Relaxed structures from a DFT study of a regular Hf-O bond near the interface of orthorhombic Hf0.5Zr0.5O2(100) on amorphous SiO2

They can include metastable forms and reference structures, such as a clean host or a free molecule. Learned potentials proposed many of the starting structures, and made any amorphous part.

A reaction's end (FHHf25O174Si37Zr25), relaxed in r2SCAN:
263
Lattice="11.3069 0 0 0.0483 11.343 0 0 0 25.8547" pbc="T T T"
O 11.147 10.268 0.018
O 6.696 1.065 0.124
O 9.277 1.867 0.249
O 2.843 6.001 0.18
O 4.917 7.645 0.234
O 7.235 8.833 0.239
O 0.303 6.764 0.311
O 4.864 4.12 0.366
O 2.411 10.912 0.358
Zr 2.392 1.835 0.939
Zr 9.082 4.107 0.912
Hf 1.061 4.955 0.915
Hf 3.53 9.304 1.058
Zr 11.269 8.601 1.17
Zr 6.805 10.694 1.238
Hf 5.886 2.772 1.322
Zr 4.625 5.826 1.29
Hf 10.431 0.609 1.413
Hf 8.209 7.395 1.383
O 4.227 1.597 1.748
O 8.767 10.737 1.712
O 10.884 3.673 1.797
O 6.575 6.197 1.841
O 1.834 8.434 1.862
O 0.908 1.091 2.439
O 7.662 3.316 2.393
O 1.997 3.42 2.415
O 5.299 10.076 2.369
O 9.891 7.922 2.541
O 8.876 5.602 2.564
O 6.452 1.024 2.712
O 3.197 5.588 2.667
O 4.13 7.922 2.661
O 11.007 10.232 2.657
O 0.68 6.114 2.923
O 7.467 8.665 2.947
O 5.267 4.034 2.97
O 2.986 10.721 2.964
O 9.756 1.618 3.085
Zr 4.566 0.508 3.587
Zr 0.234 2.858 3.595
Zr 7.043 5.113 3.627
Zr 2.393 7.321 3.609
Zr 9.238 9.705 3.7
Hf 5.639 8.585 3.938
Hf 1.233 10.887 3.941
Hf 7.916 1.813 3.991
Hf 3.408 4.083 4.007
Hf 10.284 6.303 3.995
O 3.467 1.999 4.414
O 10.307 4.241 4.494
O 5.819 6.527 4.456
O 1.236 8.805 4.483
O 8.053 11.108 4.48
O 0.478 1.288 5.008
O 7.273 3.562 5.042
O 9.553 8.101 5.035
O 5.043 10.331 4.975
O 2.722 5.815 5.12
O 1.654 3.561 5.223
O 8.451 5.835 5.216
O 10.695 10.395 5.236
O 6.149 1.308 5.308
O 3.948 8.056 5.269
O 6.952 8.823 5.65
O 2.48 11.105 5.619
O 9.141 2.027 5.732
O 4.672 4.273 5.689
O 0.153 6.529 5.704
Zr 2.289 1.803 6.256
Zr 9.082 4.088 6.282
Zr 4.58 6.327 6.272
Zr 0.039 8.652 6.253
Zr 6.815 10.907 6.274
Hf 3.625 9.684 6.549
Hf 10.347 0.648 6.578
Hf 1.34 5.152 6.64
Hf 8.108 7.448 6.575
Hf 5.852 2.885 6.661
O 4.097 1.82 7.147
O 6.417 6.282 7.127
O 1.9 8.547 7.101
O 8.673 10.85 7.091
O 10.923 3.998 7.151
O 0.797 1.181 7.596
O 9.87 7.975 7.631
O 5.351 10.239 7.57
O 7.619 3.445 7.72
O 3.115 5.7 7.686
O 11.046 10.242 7.801
O 1.962 3.453 7.945
O 8.763 5.709 7.854
O 4.235 8.014 7.938
O 6.423 1.221 7.967
O 2.979 10.906 8.154
O 0.728 6.328 8.344
O 7.497 8.576 8.314
O 9.751 1.757 8.403
O 5.246 4.074 8.379
Zr 2.453 7.478 8.847
Zr 4.585 0.651 8.945
Zr 0.138 2.928 8.938
Zr 6.966 5.228 8.925
Zr 9.167 9.816 8.864
Hf 1.204 10.937 9.123
Hf 10.167 6.468 9.187
Hf 7.902 1.887 9.341
Hf 3.431 4.16 9.297
Hf 5.725 8.727 9.275
O 5.735 6.647 9.749
O 1.324 8.921 9.701
O 8.005 11.226 9.713
O 10.3 4.416 9.787
O 3.611 2.206 9.902
O 0.65 1.28 10.15
O 5.292 10.505 10.088
O 9.607 8.198 10.236
O 2.769 5.935 10.287
O 10.564 10.487 10.323
O 7.36 3.714 10.424
O 8.384 6.036 10.471
O 1.629 3.674 10.621
O 2.842 11.248 10.603
O 6.171 1.541 10.665
O 3.948 8.349 10.801
O 0.047 6.601 11.018
O 6.982 8.901 11.006
O 9.282 2.194 11.13
O 4.738 4.375 11.066
Zr 2.256 1.718 11.419
Zr 4.539 6.439 11.435
Zr 0.06 8.744 11.357
Zr 9.115 4.289 11.482
Zr 6.691 10.989 11.611
Hf 10.241 0.484 11.861
Hf 1.341 5.396 11.881
Hf 8.241 7.681 11.957
Hf 5.991 3.066 12.119
O 1.018 10.364 12.073
F 1.847 8.053 12.242
Hf 3.027 9.871 12.156
O 8.451 11.154 12.262
O 10.952 4.116 12.523
O 6.204 6.61 12.52
O 0.489 1.69 12.604
O 9.87 8.772 12.814
O 3.319 0.841 12.98
O 8.875 5.897 12.999
O 3.181 6.111 12.956
O 5.033 10.322 12.984
O 5.985 1.231 13.126
O 7.629 3.809 13.233
O 2.034 3.487 13.261
Si 0.428 3.043 13.438
O 4.611 3.431 13.573
Si 4.706 0.428 13.75
O 7.471 8.293 13.735
O 0.912 5.886 13.803
O 10.42 11.226 13.759
Si 6.341 7.227 14.065
Si 8.104 5.091 14.204
O 2.817 9.684 14.172
Si 10.214 9.709 14.169
Si 3.27 3.589 14.415
Si 2.359 6.197 14.425
H 4.647 8.619 14.597
O 4.976 7.72 14.737
O 0.276 9.005 14.695
O 11.224 2.798 14.899
O 6.857 5.903 14.861
O 3.043 4.963 15.224
Si 1.811 8.99 15.214
O 9.089 9.571 15.311
O 4.678 0.587 15.382
O 2.325 7.464 15.381
O 2.898 2.4 15.452
O 9.098 4.885 15.46
O 0.458 0.344 16.048
Si 11.154 1.82 16.182
Si 4.093 1.782 16.352
O 9.584 1.658 16.528
O 5.112 3.053 16.533
O 9.664 7.322 16.537
O 1.78 9.599 16.729
Si 9.559 5.731 16.788
Si 9.255 8.885 16.75
Si 0.559 10.545 17.207
O 10.937 5.046 17.275
O 0.62 2.63 17.352
O 7.536 3.009 17.359
O 7.829 9.014 17.545
O 10.483 9.7 17.457
Si 8.772 2.115 17.842
Si 6.064 3.484 17.775
O 3.635 1.363 17.857
O 8.593 5.518 18.047
Si 11.159 3.746 18.227
O 6.087 5.054 18.202
O 0.782 0.024 18.573
O 8.224 0.803 18.603
O 9.78 3.028 18.739
O 5.579 2.613 19.048
Si 7.349 5.721 19.022
Si 7.087 8.816 18.988
O 5.469 8.966 19.211
Si 4.223 1.78 19.335
O 7.319 7.279 19.403
O 0.731 4.171 19.485
O 1.254 6.814 19.704
Si 8.46 0 19.984
O 0.579 9.319 20.035
O 7.761 9.912 19.973
Si 0.309 10.895 20.025
O 4.617 0.442 20.125
O 10.06 11.127 20.237
O 3.303 2.638 20.378
O 7.529 4.949 20.43
Si 1.189 5.365 20.433
O 3.076 8.648 20.398
Si 1.541 8.166 20.558
Si 4.674 8.719 20.623
O 2.674 5.093 20.975
O 1.01 0.394 21.157
O 7.944 0.932 21.174
O 5.116 4.314 21.176
Si 3.605 3.872 21.425
O 5.166 7.371 21.371
Si 4.663 0.097 21.712
Si 6.608 4.567 21.703
O 0.195 5.465 21.711
O 5.04 9.87 21.709
O 1.06 7.907 22.089
O 7.207 3.218 22.331
O 3.265 0.373 22.415
Si 7.225 1.618 22.41
O 5.74 0.997 22.51
Si 1.695 0.627 22.577
O 6.512 5.728 22.833
Si 0.446 6.6 22.844
Si 5.459 6.96 22.911
O 3.423 3.623 23.023
O 1.407 2.119 23.14
O 4.091 6.615 23.687
O 10.383 6.774 23.673
O 1.197 10.902 23.673
O 8.078 1.316 23.761
O 6.159 8.172 23.751
O 1.602 6.192 23.878
Si 2.522 2.833 24.119
Si 2.818 6.927 24.676
O 3.305 1.715 24.966
O 2.647 8.462 25.147
Si 7.904 1.881 25.243
Si 5.851 8.66 25.243
Si 10.161 6.438 25.257
Si 1.104 11.094 25.255
O 1.864 3.578 25.459
O 10.657 4.784 25.489
O 7.42 3.391 25.589
O 5.18 10.092 25.601
O 0.563 1.225 25.767
O 8.613 5.893 25.798
O 9.656 7.985 25.84

A reaction's end (FHHf25O174Si37Zr25), relaxed in HSE06:
263
Lattice="11.3069 0 0 0.0483 11.343 0 0 0 25.8547" pbc="T T T"
O 9.696 7.98 0.02
O 11.207 10.25 0.056
O 6.749 1.062 0.18
O 2.888 5.997 0.16
O 4.962 7.645 0.238
O 9.318 1.886 0.283
O 0.354 6.78 0.319
O 7.275 8.845 0.256
O 4.907 4.135 0.409
O 2.457 10.92 0.377
Zr 2.415 1.831 0.959
Zr 9.12 4.123 0.957
Hf 1.101 4.973 0.957
Hf 3.564 9.292 1.059
Zr 11.298 8.589 1.208
Zr 4.652 5.839 1.304
Zr 6.838 10.687 1.286
Hf 10.464 0.602 1.441
Hf 5.917 2.782 1.368
Hf 8.231 7.396 1.405
O 4.244 1.618 1.788
O 10.914 3.712 1.846
O 8.794 10.749 1.754
O 6.594 6.206 1.875
O 1.864 8.46 1.889
O 7.691 3.329 2.434
O 2.019 3.407 2.445
O 5.32 10.092 2.408
O 0.932 1.093 2.46
O 8.891 5.612 2.59
O 9.906 7.932 2.565
O 3.203 5.588 2.657
O 4.157 7.92 2.663
O 11.03 10.232 2.694
O 6.476 1.025 2.751
O 0.708 6.157 2.934
O 5.295 4.053 3.001
O 7.488 8.7 2.956
O 3.017 10.751 3.03
O 9.795 1.633 3.104
Zr 4.593 0.512 3.617
Zr 0.259 2.851 3.619
Zr 2.424 7.331 3.618
Zr 7.061 5.121 3.655
Zr 9.269 9.699 3.726
Hf 7.953 1.818 4.024
Hf 3.432 4.084 4.02
Hf 10.309 6.304 4.019
Hf 5.653 8.598 3.965
Hf 1.259 10.886 3.985
O 3.52 1.999 4.468
O 10.354 4.252 4.524
O 5.842 6.544 4.475
O 1.264 8.802 4.505
O 8.114 11.111 4.533
O 0.519 1.288 5.026
O 5.074 10.352 5.029
O 7.306 3.567 5.058
O 2.763 5.823 5.118
O 9.58 8.1 5.055
O 1.69 3.556 5.232
O 8.482 5.831 5.221
O 6.207 1.301 5.347
O 3.958 8.086 5.265
O 10.725 10.383 5.273
O 4.698 4.275 5.709
O 0.198 6.543 5.711
O 6.979 8.835 5.661
O 2.488 11.102 5.71
O 9.184 2.038 5.75
Zr 2.314 1.806 6.284
Zr 9.114 4.09 6.298
Zr 4.58 6.353 6.282
Zr 0.082 8.637 6.271
Zr 6.863 10.895 6.288
Hf 10.37 0.641 6.61
Hf 8.127 7.437 6.59
Hf 3.656 9.689 6.612
Hf 5.862 2.89 6.665
Hf 1.369 5.145 6.656
O 6.43 6.257 7.112
O 1.927 8.587 7.134
O 4.137 1.768 7.195
O 10.95 4.002 7.17
O 8.68 10.861 7.182
O 0.829 1.147 7.587
O 9.897 7.971 7.638
O 7.63 3.452 7.715
O 3.149 5.677 7.687
O 5.411 10.253 7.656
O 8.78 5.707 7.841
O 11.035 10.231 7.824
O 1.992 3.411 7.938
O 4.276 7.996 7.865
O 6.522 1.179 7.986
O 0.762 6.291 8.332
O 7.523 8.595 8.309
O 9.779 1.784 8.415
O 5.251 3.988 8.415
O 3.075 10.847 8.362
Zr 0.181 2.904 8.945
Zr 6.95 5.239 8.909
Zr 2.506 7.447 8.878
Zr 9.226 9.75 8.883
Zr 4.747 0.657 8.962
Hf 1.226 10.838 9.139
Hf 10.217 6.439 9.182
Hf 7.939 1.948 9.347
Hf 3.431 4.058 9.348
Hf 5.709 8.73 9.284
O 5.726 6.642 9.692
O 1.222 8.787 9.654
O 10.33 4.383 9.828
O 3.553 1.991 10.002
O 8.322 11.305 9.976
O 0.649 1.237 10.091
O 9.609 8.174 10.228
O 2.745 5.845 10.25
O 5.155 10.488 10.256
O 7.312 3.728 10.402
O 8.417 5.991 10.397
O 10.724 10.398 10.356
O 3.886 8.225 10.53
O 6.21 1.472 10.628
O 1.617 3.56 10.622
O 7.04 8.999 10.913
O 4.68 4.334 11.044
O 0.037 6.586 11.004
O 9.168 2.243 11.134
O 2.273 10.872 11.098
Zr 4.488 6.431 11.444
Zr 0.127 8.696 11.44
Zr 2.177 1.566 11.505
Zr 9.046 4.306 11.492
Hf 9.978 0.437 11.651
Zr 6.75 10.987 11.681
Hf 1.241 5.28 11.84
Hf 8.221 7.586 11.84
Hf 5.913 3.071 12.097
O 6.386 6.45 12.198
O 1.815 8.325 12.316
Hf 3.377 9.524 12.276
O 10.867 4.009 12.509
O 0.268 1.503 12.585
O 8.454 11.172 12.598
O 3.006 5.853 12.826
O 9.899 8.212 12.878
O 10.956 10.366 12.933
O 3.44 0.965 12.975
O 8.79 5.838 12.982
O 6.068 1.298 13.125
O 4.608 7.806 13.086
O 5.184 10.417 13.089
O 7.441 3.86 13.215
O 1.89 3.279 13.263
Si 0.275 2.882 13.402
O 7.305 8.367 13.492
O 4.517 3.413 13.552
Si 6.088 7.359 13.638
Si 4.785 0.53 13.776
O 0.798 5.854 13.762
Si 10.339 9.311 14.011
Si 7.803 5.209 14.129
Si 2.269 6.119 14.318
O 2.881 9.777 14.262
Si 3.159 3.503 14.374
O 6.503 6.091 14.618
O 0.333 8.779 14.794
O 11.037 2.671 14.857
H 4.639 8.887 15.068
O 9.218 9.613 15.134
O 2.891 4.881 15.159
O 2.505 7.415 15.228
Si 1.891 8.92 15.196
O 4.763 0.676 15.405
F 5.379 8.396 15.383
O 2.863 2.35 15.473
O 8.683 5.01 15.469
O 0.367 0.295 15.989
Si 11.061 1.768 16.194
Si 4.102 1.831 16.367
O 9.524 7.363 16.448
O 5.056 3.147 16.534
O 9.51 1.577 16.597
Si 9.222 8.95 16.628
Si 9.396 5.777 16.715
O 1.79 9.548 16.707
O 10.788 5.015 17.045
Si 0.555 10.494 17.154
O 0.537 2.643 17.303
O 7.49 3.057 17.328
O 7.805 9.155 17.435
O 10.463 9.681 17.391
Si 6.032 3.572 17.751
O 3.672 1.392 17.872
Si 8.699 2.161 17.861
Si 11.074 3.817 18.111
O 6.084 5.147 18.146
O 8.615 5.574 18.098
O 0.858 11.328 18.511
O 8.101 0.928 18.697
O 9.731 3.096 18.697
Si 7.082 8.914 18.894
O 5.55 2.741 19.046
Si 7.322 5.806 18.998
O 5.469 9.062 19.187
Si 4.244 1.842 19.341
O 0.65 4.333 19.332
O 7.302 7.377 19.289
O 1.285 6.889 19.69
O 7.795 9.948 19.911
Si 8.457 0.047 19.997
Si 0.322 10.933 19.984
O 4.694 0.528 20.138
O 0.574 9.359 20.06
O 10.076 11.218 20.12
O 3.289 2.653 20.385
O 7.453 5.058 20.416
Si 1.16 5.426 20.372
O 3.095 8.706 20.415
Si 1.559 8.221 20.571
Si 4.699 8.79 20.611
O 2.626 5.079 20.914
O 0.998 0.412 21.151
O 5.073 4.345 21.229
O 7.991 0.867 21.282
Si 3.559 3.891 21.431
O 5.209 7.447 21.361
Si 4.684 0.161 21.718
Si 6.58 4.608 21.695
O 0.19 5.519 21.67
O 5.061 9.936 21.7
O 1.069 7.937 22.092
O 7.227 3.248 22.254
O 3.264 0.419 22.383
Si 7.24 1.655 22.435
O 5.748 1.054 22.541
Si 1.691 0.634 22.576
O 6.509 5.762 22.831
Si 0.462 6.62 22.834
Si 5.481 7.015 22.899
O 3.344 3.652 23.023
O 1.379 2.108 23.168
O 4.108 6.671 23.662
O 10.414 6.765 23.694
O 1.236 10.902 23.688
O 8.081 1.399 23.797
O 6.186 8.209 23.759
O 1.631 6.22 23.857
Si 2.491 2.836 24.139
Si 2.845 6.937 24.67
O 3.299 1.732 24.976
O 2.687 8.464 25.169
Si 7.935 1.903 25.298
Si 10.203 6.441 25.284
Si 5.893 8.672 25.261
Si 1.147 11.087 25.274
O 1.863 3.572 25.498
O 10.69 4.799 25.542
O 5.223 10.095 25.645
O 7.449 3.403 25.659
O 0.594 1.208 25.793
O 8.654 5.895 25.833

A reaction's end (FHHf25O174Si37Zr25), relaxed in HSE06:
263
Lattice="11.3069 0 0 0.0483 11.343 0 0 0 25.8547" pbc="T T T"
O 9.702 7.972 0.017
O 2.891 5.989 0.149
O 11.213 10.242 0.051
O 6.759 1.055 0.172
O 4.961 7.638 0.221
O 7.278 8.833 0.249
O 9.325 1.879 0.272
O 0.363 6.775 0.31
O 4.912 4.128 0.408
O 2.468 10.915 0.358
Zr 2.423 1.828 0.948
Zr 9.129 4.114 0.955
Hf 1.106 4.973 0.968
Hf 3.569 9.283 1.049
Zr 11.308 8.581 1.202
Zr 4.657 5.837 1.294
Zr 6.847 10.679 1.278
Hf 10.472 0.595 1.435
Hf 5.924 2.775 1.365
Hf 8.238 7.386 1.403
O 8.801 10.74 1.746
O 4.251 1.607 1.778
O 10.924 3.7 1.844
O 6.597 6.202 1.877
O 1.876 8.449 1.884
O 0.945 1.08 2.45
O 7.7 3.317 2.431
O 2.03 3.393 2.446
O 5.335 10.078 2.404
O 3.21 5.576 2.648
O 8.898 5.604 2.59
O 4.176 7.902 2.649
O 9.919 7.92 2.56
O 6.481 1.016 2.748
O 11.041 10.223 2.683
O 0.717 6.144 2.927
O 5.307 4.043 3
O 7.503 8.686 2.954
O 3.031 10.733 3.013
O 9.804 1.621 3.097
Zr 4.601 0.496 3.607
Zr 0.27 2.839 3.615
Zr 2.443 7.322 3.615
Zr 7.077 5.105 3.654
Zr 9.283 9.687 3.722
Hf 7.96 1.804 4.022
Hf 3.447 4.071 4.015
Hf 10.323 6.294 4.02
Hf 5.669 8.584 3.959
Hf 1.272 10.873 3.974
O 3.543 1.986 4.464
O 10.368 4.243 4.516
O 5.867 6.532 4.493
O 1.27 8.789 4.489
O 8.122 11.095 4.527
O 0.538 1.271 5.013
O 5.095 10.339 5.029
O 7.318 3.554 5.051
O 2.785 5.81 5.114
O 9.595 8.088 5.053
O 1.709 3.538 5.226
O 8.493 5.816 5.23
O 3.965 8.078 5.236
O 10.739 10.372 5.255
O 6.231 1.289 5.36
O 9.203 2.028 5.733
O 4.712 4.258 5.712
O 0.222 6.531 5.703
O 6.99 8.816 5.665
O 2.517 11.084 5.695
Zr 2.338 1.789 6.277
Zr 9.133 4.074 6.297
Zr 4.601 6.347 6.272
Zr 0.101 8.624 6.256
Zr 6.876 10.876 6.292
Hf 10.384 0.631 6.592
Hf 8.141 7.42 6.603
Hf 3.692 9.675 6.606
Hf 5.869 2.879 6.673
Hf 1.392 5.125 6.65
O 1.97 8.569 7.103
O 4.154 1.747 7.201
O 10.973 3.982 7.154
O 6.436 6.247 7.176
O 8.689 10.858 7.171
O 0.844 1.137 7.563
O 9.921 7.948 7.624
O 7.639 3.441 7.698
O 3.174 5.664 7.69
O 5.436 10.238 7.684
O 4.36 7.945 7.809
O 11.037 10.213 7.788
O 2.024 3.4 7.933
O 8.812 5.685 7.852
O 6.514 1.174 8.008
O 0.79 6.245 8.325
O 7.545 8.559 8.313
O 9.783 1.786 8.39
O 5.266 4.003 8.436
O 3.095 10.826 8.354
Zr 2.549 7.437 8.835
Zr 0.214 2.896 8.936
Zr 6.993 5.22 8.923
Zr 9.242 9.728 8.869
Zr 4.748 0.621 8.975
Hf 1.222 10.821 9.105
Hf 10.271 6.436 9.181
Hf 7.964 1.918 9.322
Hf 5.72 8.691 9.332
Hf 3.449 4.031 9.37
O 1.205 8.74 9.571
O 10.356 4.367 9.837
O 8.298 11.281 9.939
O 0.619 1.229 10.045
O 3.57 1.992 9.969
O 5.929 6.634 10.005
O 9.687 8.172 10.198
O 7.346 3.69 10.35
O 2.755 5.833 10.283
O 3.902 8.128 10.327
O 5.145 10.437 10.322
O 10.722 10.384 10.322
O 8.472 5.993 10.401
O 1.626 3.564 10.616
O 6.188 1.432 10.669
O 7.11 8.982 10.915
O 0.113 6.598 11.017
O 2.083 10.771 11.037
O 9.169 2.187 11.128
O 4.729 4.375 11.095
Zr 9.049 4.244 11.449
Zr 4.379 6.468 11.438
Zr 0.34 8.741 11.438
Zr 2.174 1.488 11.485
Hf 10.018 0.391 11.635
Zr 6.788 10.965 11.655
Hf 8.406 7.634 11.788
Hf 1.24 5.248 11.861
Hf 5.823 2.939 12.135
O 2.006 8.426 12.3
O 10.842 3.996 12.532
Hf 3.44 9.902 12.492
O 8.518 11.012 12.546
O 3.472 0.647 12.61
O 0.255 1.476 12.565
O 10.032 8.18 12.85
O 3.015 5.847 12.866
O 8.648 5.834 12.866
O 4.762 7.914 12.871
O 11.041 10.354 12.944
O 7.382 3.813 13.127
O 6.307 1.268 13.26
O 1.86 3.225 13.28
O 5.456 10.355 13.303
Si 0.247 2.84 13.396
O 7.369 8.174 13.41
O 4.443 3.259 13.546
O 0.805 5.841 13.785
Si 7.594 5.228 13.946
O 6.156 5.999 13.896
Si 5.964 7.674 13.954
Si 10.427 9.282 14.002
O 2.801 9.896 14.349
Si 5.789 0.205 14.368
Si 3.112 3.419 14.397
Si 2.276 6.088 14.352
O 10.98 2.605 14.837
O 0.381 8.722 14.817
O 9.273 9.556 15.101
O 2.873 4.816 15.167
O 2.567 7.403 15.219
F 7.068 11.018 15.202
Si 1.933 8.902 15.251
O 8.278 5.221 15.408
O 2.814 2.256 15.481
O 5.606 8.134 15.454
O 4.826 0.684 15.569
H 6.227 8.729 15.884
O 0.324 0.26 16.015
Si 11.003 1.73 16.193
Si 4.054 1.822 16.415
O 9.491 7.348 16.437
O 9.446 1.552 16.59
O 4.948 3.188 16.56
Si 9.217 5.776 16.631
Si 9.222 8.938 16.609
O 10.559 4.89 16.834
O 1.768 9.499 16.77
Si 0.538 10.465 17.18
O 0.457 2.641 17.293
O 7.409 3.05 17.282
O 7.769 9.129 17.391
O 10.434 9.66 17.414
Si 5.965 3.587 17.748
Si 8.615 2.151 17.834
O 3.611 1.404 17.92
Si 10.942 3.833 18.024
O 6.022 5.162 18.14
O 8.538 5.571 18.065
O 0.846 11.314 18.524
O 8.013 0.934 18.689
O 9.637 3.097 18.672
Si 7.068 8.914 18.882
Si 7.264 5.809 18.992
O 5.513 2.758 19.056
O 0.499 4.485 19.193
O 5.461 9.085 19.183
O 7.274 7.379 19.285
Si 4.22 1.844 19.37
O 1.263 6.952 19.674
O 7.817 9.937 19.878
Si 8.418 0.064 19.981
Si 0.287 10.968 19.999
O 0.52 9.396 20.134
O 10.044 11.293 20.09
O 4.709 0.542 20.16
Si 1.086 5.471 20.302
O 3.259 2.633 20.418
O 7.403 5.051 20.4
O 3.073 8.752 20.407
Si 1.54 8.26 20.585
Si 4.68 8.809 20.604
O 2.541 5.043 20.822
O 0.956 0.464 21.156
O 5.006 4.392 21.215
O 7.926 0.849 21.277
O 5.181 7.457 21.344
Si 3.498 3.911 21.416
O 0.151 5.549 21.627
Si 4.668 0.162 21.737
Si 6.523 4.61 21.679
O 5.054 9.939 21.706
O 1.085 7.934 22.107
O 7.156 3.241 22.229
O 3.234 0.411 22.372
Si 7.202 1.653 22.438
Si 1.667 0.649 22.577
O 5.718 1.041 22.59
O 6.483 5.766 22.814
Si 0.455 6.613 22.822
Si 5.461 7.024 22.884
O 3.29 3.7 23.013
O 1.363 2.118 23.177
O 4.089 6.681 23.643
O 10.411 6.754 23.689
O 6.179 8.209 23.744
O 1.217 10.904 23.679
O 8.08 1.423 23.781
O 1.621 6.194 23.844
Si 2.477 2.853 24.138
Si 2.829 6.928 24.66
O 3.303 1.749 24.958
O 2.673 8.455 25.163
Si 7.941 1.902 25.291
Si 10.207 6.434 25.281
Si 5.897 8.666 25.251
Si 1.149 11.081 25.267
O 1.858 3.57 25.508
O 10.696 4.794 25.545
O 5.229 10.089 25.638
O 7.453 3.399 25.66
O 0.601 1.202 25.789
O 8.658 5.887 25.831
